Simulation summary

Calculations on ZnIn2Sb2Te (#156) with r2SCAN+rVV10 yield a volume of 32.6 Å³ per atom.